Calculated properties

We ran r²SCAN on a native Al interstitial (Al_i) in orthorhombic Al2 Ti1 in Cmmm (in the setting with a < b) (remark: a host atom left its site as it relaxed; another form has nearly the same energy) and found that its relaxation volume (216-site supercell) is 23.6 Å³ and its distance from the defect atom to the nearest Al atom is 2.35 Å.
When the (100) surface of cubic Si in Fd-3m (slab thickness 19.0 Å, interlayer spacing at the cut 1.36 Å, reconstruction cell 7.69 Å × 7.69 Å, Si at a depth of 0.71 Å from the outermost atom) is calculated with r²SCAN, the Bader charge is -0.37 e and the shortest Si-Si distance is 2.331 Å.
When wurtzite AlN with Y on 33.3% of the cation sites ((0001) film at +3% biaxial strain, one quasi-random Al32Y16N48 cell) is calculated with r²SCAN (remark: the same calculation in r2SCAN+rVV10 missed its lab check), the optical permittivity perpendicular to c is 5.19 and the optical permittivity along c is 5.27.
When C on O's site next to a vacancy of O in bixbyite In2O3 in Ia-3 (charge 0, C1 symmetry, atom: the defect's C, with 4 In as neighbours) is calculated with r²SCAN (remark: the defect has a further local mode, which wasn't calculated), the on-site force constant (stiffest axis, with all other atoms held) is 22.7 eV/Å², the on-site force constant (middle axis, with all other atoms held) is 15.9 eV/Å² and the on-site force constant (softest axis, with all other atoms held) is 11.2 eV/Å².
We ran LDA on wurtzite GaN with Zn on 4.17% of the cation sites and O on 4.17% of the anion sites (stress-free, one quasi-random Ga46Zn2N46O2 cell, uniform polarization reversal through the layered hexagonal structure) and found that its spontaneous polarization (half the charge switched along c) is 134.3 μC/cm².
When the isolated neutral B–Sn diatomic system (lowest electronic state found, unrestricted calculation) is calculated with scalar-relativistic r2SCAN, the expectation value of S² (0.125 Å apart) is 0.75, the expectation value of S² (0.15 Å apart) is 0.75, the expectation value of S² (0.2 Å apart) is 0.76, the expectation value of S² (0.25 Å apart) is 0.76, the expectation value of S² (0.3 Å apart) is 0.75 and the expectation value of S² (0.35 Å apart) is 0.75.
We ran r2SCAN+rVV10 on the reaction Hf(NMe2)4 → C8H23HfN4* + H* (by C-H scission; Hf(NMe2)4 = tetrakis(dimethylamido)hafnium) at a full inhibitor layer of 1,2-ethanedithiol (bound by ethanedithiol → C2H4* + 2 S* + H2; 2.0 per nm²) on clean tungsten (110) surface (slab cell with a surface area of 1.48 nm²) (remark: the inhibitors move aside, over an unknown barrier) and found that its Bader charge of the reacting W atom at the transition state is 0.24 e, its Bader charge of the reacting C atom at the transition state is 0.68 e and its Bader charge of the reacting H atom at the transition state is -0.33 e.
When the gas-phase reaction Cr(CO)5(NMe3) → Cr(CO)5 + NMe3 is calculated with ωB97M(2)//PBE0-D3(BJ) (remark: this method missed its lab check), the bond dissociation enthalpy at 298 K is 148.4 kJ/mol.